The (110) surface of WMn2Si in Fm-3m (10.1 Å film) was studied in HISS, where its D(E) averaged from about 0.2 eV below to about 0.2 eV above E_F equals 0.235 states/eV per atom, its spin polarisation near the Fermi level equals -6.80 % and its maximum spin magnetic moment on a single atom equals 3.527 μ_B. Within HSEsol, YZn2Ge2 in Cmcm is found to have a D(E) averaged from about 0.2 eV below to about 0.2 eV above E_F of 0.246 states/eV per atom. Ba2GaSn6 in Fm-3m was studied in r²SCAN (remark: doubtful), where its D(E) averaged from about 0.2 eV below to about 0.2 eV above E_F equals 0.380 states/eV per atom. Within HSE06, AuAg2S2 in I4/mmm is found to have a D(E) averaged from about 0.2 eV below to about 0.2 eV above E_F of 0.180 states/eV per atom. The (110) surface of V3Cr5 in P4/mmm (8.1 Å film) was studied in PBEsol, where its D(E) averaged from about 0.2 eV below to about 0.2 eV above E_F equals 0.935 states/eV per atom. The (110) surface of BaSr4Ca8 in C2/m (10.3 Å film) was studied in r²SCAN, where its D(E) averaged from about 0.2 eV below to about 0.2 eV above E_F equals 1.320 states/eV per atom. Within r²SCAN, the (001) Ag2Au3In surface in #10 (19.2 Å film) is found to have a D(E) averaged from about 0.2 eV below to about 0.2 eV above E_F of 0.283 states/eV per atom. The (100) surface of CaNi2In2 in I4/mmm (4.3 Å film) was studied in vdW-DF, where its D(E) averaged from about 0.2 eV below to about 0.2 eV above E_F equals 0.702 states/eV per atom. A film, in (101) orientation, of AlTa2 (about 10 Å thick, with Co for the outermost Al) was studied in HSE06, where its D(E) averaged from about 0.2 eV below to about 0.2 eV above E_F equals 0.541 states/eV per atom. the (100) FeIr2Rh surface in #139 (3.8 Å film) was studied in PBEsol, where its D(E) averaged from about 0.2 eV below to about 0.2 eV above E_F equals 1.409 states/eV per atom, its spin polarisation near the Fermi level equals -6.62 % and its maximum spin magnetic moment on a single atom equals 2.646 μ_B. the (10-10) LaNi2ScSn2 surface in #164 (15.3 Å film) was studied in PBEsol, where its D(E) averaged from about 0.2 eV below to about 0.2 eV above E_F equals 0.740 states/eV per atom. Within PBEsol, the (11-20) surface of Ta3W3Mo in R3m (9.0 Å film) is found to have a D(E) averaged from about 0.2 eV below to about 0.2 eV above E_F of 0.817 states/eV per atom. Within GAM, the (11-20) As2CrLa surface in #166 (6.0 Å film) is found to have a D(E) averaged from about 0.2 eV below to about 0.2 eV above E_F of 0.707 states/eV per atom, a spin polarisation near the Fermi level of 52.85 % and a maximum spin magnetic moment on a single atom of 3.632 μ_B. Within rev-vdW-DF2, the (010) Pd2Si2Zr surface in #36 (11.2 Å film) is found to have a D(E) averaged from about 0.2 eV below to about 0.2 eV above E_F of 0.497 states/eV per atom. Within r²SCAN, the (10-10) surface of Sc3Pt3CuGe2 in P-62m (11.4 Å film) is found to have a D(E) averaged from about 0.2 eV below to about 0.2 eV above E_F of 0.617 states/eV per atom. Within BLYP, Co2CuPt2 in #44 is found to have a D(E) averaged from about 0.2 eV below to about 0.2 eV above E_F of 1.059 states/eV per atom, a spin polarisation near the Fermi level of -65.71 % and a maximum spin magnetic moment on a single atom of 1.778 μ_B. A two-dimensional crystal of AgC2F6O6S2 in #2 (1 layer) was studied in r2SCAN+rVV10, where its D(E) averaged from about 0.2 eV below to about 0.2 eV above E_F equals 0.129 states/eV per atom. Within PBEsol, Ag3Au in #63 is found to have a D(E) averaged from about 0.2 eV below to about 0.2 eV above E_F of 0.308 states/eV per atom. CuHfPd in #107 was studied in LDA, where its D(E) averaged from about 0.2 eV below to about 0.2 eV above E_F equals 0.405 states/eV per atom and its average Fermi velocity equals 4.924 10⁵ m/s. Within HSEsol, CaAuAl in P4/nmm is found to have a D(E) averaged from about 0.2 eV below to about 0.2 eV above E_F of 0.418 states/eV per atom. The (100) surface of VPd in Pnma (4.6 Å film) was studied in HSE06, where its D(E) averaged from about 0.2 eV below to about 0.2 eV above E_F equals 0.516 states/eV per atom. the (11-20) CaSn2SrZn2 surface in #156 (7.0 Å film) was studied in HSE06, where its D(E) averaged from about 0.2 eV below to about 0.2 eV above E_F equals 0.245 states/eV per atom. Within r²SCAN, a film, in (100) orientation, of Fe5Rh (about 13 Å thick, with Os for the outermost Fe) is found to have a D(E) averaged from about 0.2 eV below to about 0.2 eV above E_F of 0.750 states/eV per atom, a spin polarisation near the Fermi level of -25.13 % and a maximum spin magnetic moment on a single atom of 2.882 μ_B. the (110) Ag5Al2 surface in #139 (6.5 Å film) was studied in PBEsol (remark: doubtful), where its D(E) averaged from about 0.2 eV below to about 0.2 eV above E_F equals 0.293 states/eV per atom.